With r²SCAN, we obtain for Ag4BaMg (#65) a density of 7.05 g/cm³, an energy above competing phases of 33 meV/atom, a cohesive energy of 2.73 eV/atom and a states at Fermi level of 0.45 per eV per atom.
Calculations on WSi (P-6m2) with r²SCAN yield a density of 11.86 g/cm³, an energy above competing phases of 196 meV/atom, a cohesive energy of 6.36 eV/atom and a states at Fermi level of 0.30 per eV per atom.
With r2SCAN's bands fitted to HSE06's (with spin-orbit coupling), we obtain for lanthanum phosphide (LaP) (#194) a band gap of the bands used, in HSE06 with spin-orbit coupling of 0.16 eV.
Calculations on WSI (F-43m) with r²SCAN yield a formation energy of -0.51 eV/atom.